First-principles data

α-cristobalite SiO2(101) with 4.9 single silanols per nm², band of the umbrella of CH3 bonded to N (4 modes per cell) at the reacting site after the step O-H* + HfCp(NMe2)3 → O-Hf(C5H5)(NMe2)2* + HNMe2, 1.6 nm² cell by rev-vdW-DF2 (remark: not checked against measurements; the product may have lower forms) → integrated IR absorption intensity per cell, polarised along the surface normal 0.4 km/mol
H/Si(100)-(2×1) at 1 ML coverage (one H on each dimerized Si), band of the symmetric C-H stretch of CH2 bonded to two C (mixed with the symmetric C-H stretch of CH2 bonded to C and Si; one mode per cell) at the reacting site after the step Si-H* + Si(nPr)(OMe)3 → Si-Si(nPr)(OMe)2* + MeOH, in-plane cell area of 1.2 nm² by r2SCAN+rVV10 (remark: not checked against measurements; this method's intensities are noisy on Si and Ge, and weak ones by twofold or more; the product may have lower forms) → integrated IR absorption intensity per cell, polarised along the surface normal 12 km/mol
NH2/NH-terminated β-Si3N4(0001) (6.0 NH2 nm⁻², 6.0 NH nm⁻²), band of the antisymmetric N-H stretch of NH2 bonded to Si (2 modes per cell) at the reacting site after the step N-MoF5* + NH3 → N-MoF4(NH2)* + HF (earlier: MoF6 binds at N-H and loses F as HF; one surface proton had also moved), in-plane cell area of 1.5 nm² by GGA-PBEsol (remark: not checked against measurements; the product may have lower forms; rough, from few k-points) → integrated IR absorption intensity per cell, summed over both in-plane polarisations 140 km/mol
amorphous Al2O3 with 7.2 OH per nm², band of the O-H stretch of OH bonded to two Al (the 3rd highest in wavenumber of 3 such; one mode per cell), 1.1 nm² cell by rev-vdW-DF2 (remark: not checked against measurements; one small patch, and a learned potential made the glass) → integrated IR absorption intensity per cell, polarised along the surface normal 75 km/mol